Calculated properties

adsorbed CN on Ru(10-11); optB88-vdW//rev-vdW-DF2 (remark: the same calculation in rev-vdW-DF2 missed its lab check); formation energy (against CH4(g), NH3(g) and H2(g)): 1.13 eV
free-standing (0001) film of 4 cation layers cut from hexagonal (P-3m1) La2O3, hkl for a 3.9 × 3.9 × 6.1 Å cell, 2×2 in-plane cell, +3 H2O per face per 53 Å²; r2SCAN on r2SCAN+rVV10 geometries (remark: not checked against measurements; the film left that phase as it relaxed, and what it became depends on the search; the phase may yet survive in DFT; sensitive to the arrangement of H); magnitude of the difference between its faces' vacuum levels: 0.00 eV
BH2Cl(a) → BH2(a) + Cl(a) on the Rh(211) facet; RPBE//rev-vdW-DF2; activation barrier from the adsorbed reactant: 0.26 eV; energy of the transition state relative to the gas-phase reactant: -1.34 eV
amorphous gallium zinc oxide with an atomic Ga:Zn ratio of 5:1, O atom (bonded to 2 Ga and 1 Zn at 1.80 to 2.11 Å), pristine, quenched model 2; r2SCAN with semicore states (remark: such values missed their lab check; a learned potential made the glass); quadrupole coupling C_Q of ¹⁷O: -4.24 MHz
gas-phase reaction Zr(NMe2)3(OtBu) → Zr(NMe2)3 + OtBu; ωB97M(2)//PBE0-D3(BJ) (remark: not checked against measurements); bond dissociation enthalpy at 298 K: 498.8 kJ/mol
OH-terminated α-cristobalite SiO2(101) bearing 4.9 single Si–OH groups per square nanometer, Si atom (in C2H7O2Si; bonded to O and 2 C, and to O of the surface) of the adsorbed product of the step O-SiMe2(NMe2)* + H2O2 → O-SiMe2(OOH)* + HNMe2 (earlier: SiMe2(NMe2)2 binds at O-H and loses NMe2 as HNMe2), at a coverage of 0.61/nm²; HSE06 ΔSCF on r2SCAN+rVV10 geometries (remark: its lab check passed, but had no case like this; the product may have lower forms); core-level Si 2p3/2 binding energy (from the vacuum level of the adsorbate-free surface, calibrated to one measured line): 107.31 eV; core-level Si 2p3/2 binding-energy shift (relative to the substrate's own line): -1.38 eV
gas-phase electron-impact dissociative ionization e + NbOF2 → NbF2⁺ + O + 2e; CCSD(T)//ωB97X-D3(BJ) (remark: not checked against measurements; some of this molecule's thresholds have a large triples correction); thermochemical threshold energy at 0 K: 15.49 eV
gas-phase reaction Cu(NEt2) → Cu + NEt2; PBE0-D3(BJ) (remark: not checked against measurements); bond dissociation enthalpy at 298 K: 177.8 kJ/mol; reaction entropy at 298 K and 1 bar: 130 J/(mol K)
low-density amorphous structure of InGaZnO4 at 5.24 grams per cubic centimetre, Zn atom (bonded to 3 O; to 4 O without the defect; 3.32 Å from the defect) at interstitial H (charge -1; as a hydroxyl; nearest metals Ga at 2.5 Å, Ga at 2.7 Å, In at 2.7 Å, Ga at 3.3 Å and Zn at 3.3 Å); r²SCAN (remark: such values missed their lab check; a learned potential made the glass; metals trap two of the electrons, and in HSE06 such forms are almost never as stable as charge +1; includes a lasting rearrangement of the glass); quadrupole coupling C_Q of ⁶⁷Zn: -19.1 MHz; field-gradient asymmetry η: 0.86
the reaction CNH* → NH* + C* on Si-terminated CoSi2(111); r2SCAN+rVV10//rev-vdW-DF2 (remark: not checked against measurements; the surface itself rearranges); reaction energy (each species adsorbed separately): 1.14 eV
gaseous Ru(acac)(CO), name: (acetylacetonato)(carbonyl)ruthenium; ωB97M-V//ωB97X-D3(BJ); Ru 4d share of the orbital emptied by vertical ionization: 88 %; C 2p share of the orbital emptied by vertical ionization: 6 %; O 2p share of the orbital emptied by vertical ionization: 5 %; root-mean-square radius of the orbital emptied by vertical ionization: 1.3 Å
gas-phase reaction Cu(dmap)2 → Cu(CH3N(CH2)CH2CH(CH3)O) + Hdmap, Hdmap: 1-dimethylamino-2-propanol, dmap: 1-dimethylamino-2-propoxide; transition-state theory on ωB97M-V//PBE0-D3(BJ) with Lindemann falloff (remark: this method missed its lab check on main-group rates; the saddle lies below the separated products); log10 of the rate constant in s⁻¹ (300 °C, in 100 Pa of N2): -5.2